DFT results

Measurements on CaF2 (Fm-3m) find an ionisation energy of 11.96 eV (printed as work function, counted from valence band top). Within hybrid DFT (HSE06), fluorite calcium fluoride (311) (t_film = 11.4 Å) is found to have a valence band maximum below the vacuum level of 8.76 eV. GaCaLiN2 (010) [P2_1/c] (t_film = 3.4 Å) was studied in hybrid DFT (HSE06), where its valence band maximum below the vacuum level equals 4.58 eV. Within rev-vdW-DF2, a sheet of CdSn5O6 [Pm] (1 layer) (remark: doubtful) is found to have a valence band maximum below the vacuum level of 4.98 eV. Within DFT (PBEsol), the (11-20) surface of AgAlS2 [R-3m] (12.3 Å film) is found to have a valence band maximum below the vacuum level of 5.84 eV. ordered Mg0.4Cd0.6Te (11-20) [R3m] (t_film = 9.2 Å) was studied in DFT (r2SCAN), where its valence band maximum below the vacuum level equals 5.78 eV. ordered In0.8Al0.2P0.4As0.6 (010) [Cm] (t_film = 8.4 Å) was studied in DFT (PBEsol), where its valence band maximum below the vacuum level equals 5.16 eV. Within mTASK, a sheet of WSTe [Pm] (1 monolayer) is found to have a valence band maximum below the vacuum level of 4.77 eV. Within HISS, the (10-10) surface of LiYCu2P2 [P-3m1] (3.4 Å film) is found to have a valence band maximum below the vacuum level of 4.07 eV. A sheet of ScSb3Se4Te2 [Cm] (2 layers) was studied in rev-vdW-DF2 (remark: doubtful), where its valence band maximum below the vacuum level equals 5.85 eV. Within hybrid DFT (HSE06), Zn2BeSeTe2 (11-20) [P3m1] (t_film = 4.1 Å) is found to have a valence band maximum below the vacuum level of 6.23 eV. Within TASK, ullmannite-type IrSbSe (001) [P2_13] (t_film = 12.4 Å) is found to have a valence band maximum below the vacuum level of 4.89 eV. Within optB88-vdW, a sheet of ordered BiSbS1.5Te1.5 is found to have a valence band maximum below the vacuum level of 5.47 eV. Within HSEsol, α-PbCl2-type manganese(II) fluoride (001) (t_film = 13.7 Å) (remark: not the ground state) is found to have a valence band maximum below the vacuum level of 7.52 eV. Within hybrid DFT (HSE06), CdFrP (101) [P4/nmm] (t_film = 8.0 Å) is found to have a valence band maximum below the vacuum level of 3.72 eV. Within r²SCAN+D3(BJ)-ATM, a sheet of ordered PtS0.75Se1.25 [Cm] (1 monolayer) (remark: doubtful) is found to have a valence band maximum below the vacuum level of 5.85 eV. Within hybrid DFT (HSE06), ordered Sc0.25In0.25Al0.5N (010) [C2/m] (t_film = 7.6 Å) is found to have a valence band maximum below the vacuum level of 4.61 eV. Within hybrid DFT (HSE06), antimony incorporated on the sulfur sublattice (SbS) (site 1 of 2) in a sheet of TiS2I2 (substituted fraction x = 1/12) (remark: doubtful) is found to have a valence band maximum below the vacuum level of 5.64 eV. Within DFT-LDA, a sheet of Ge4SSe3 [Cmc21] (2 layers) (remark: doubtful) is found to have a valence band maximum below the vacuum level of 4.90 eV. Within r²SCAN+D3(BJ)-ATM, CuLiNaF6 (11-20) [P312] (t_film = 5.0 Å) is found to have a valence band maximum below the vacuum level of 8.89 eV. CdC4N2H4Cl2 (100) [C2/m] (t_film = 11.5 Å) was studied in hybrid DFT (HSE06), where its valence band maximum below the vacuum level equals 7.35 eV. The (11-20) surface of GaAl4AsSb4 [R3m] (4.3 Å film) was studied in DFT (PBEsol), where its valence band maximum below the vacuum level equals 5.19 eV. The (001) surface of BaHfS3 [Pnma] (3.5 Å film) was studied in DFT (r2SCAN), where its valence band maximum below the vacuum level equals 4.93 eV. Within DFT (PBEsol), the (100) surface of LaCoN3 [P-1] (4.0 Å film) is found to have a valence band maximum below the vacuum level of 3.05 eV. Within DFT (PBEsol), tin incorporated on the titanium sublattice (SnTi) in a sheet of ordered Hf0.25Zr0.25Ti0.5S2 (substituted fraction x = 1/6) is found to have a valence band maximum below the vacuum level of 6.11 eV. Within hybrid DFT (HSE06), the (11-20) surface of CaZnOS (calcium zinc oxysulfide) [P6_3mc] (t_film = 3.7 Å) is found to have a valence band maximum below the vacuum level of 6.28 eV. A sheet of tetragonal bismuth oxychloride (2L) was studied in DFT-LDA, where its valence band maximum below the vacuum level equals 7.67 eV. Within vdW-DF2, the (11-20) surface of CsRhSe2 [P-3m1] (7.7 Å film) is found to have a valence band maximum below the vacuum level of 3.54 eV. Within DFT (r2SCAN), MgCa2S3 (010) [Immm] (t_film = 13.8 Å) is found to have a valence band maximum below the vacuum level of 5.19 eV. Within HSE12, orthorhombic perovskite yttrium scandate (001) (t_film = 5.4 Å) is found to have a valence band maximum below the vacuum level of 7.01 eV. Experiment gives ZnSe (F-43m) an ionisation energy of 6.82 eV (vacuum-cleaved surface). Within hybrid DFT (HSE06), the (010) surface of ZnSe (zinc selenide) [Pmmn] (t_film = 18.4 Å) is found to have a valence band maximum below the vacuum level of 6.21 eV. LiSeAsS (010) [Cm] (t_film = 7.9 Å) was studied in DFT (r2SCAN), where its valence band maximum below the vacuum level equals 5.55 eV. A (010) film of SrWO4 (strontium tungstate) (~12 Å thick, indexed on the ordered crystal's axes) was studied in TASK, where its valence band maximum below the vacuum level equals 7.18 eV.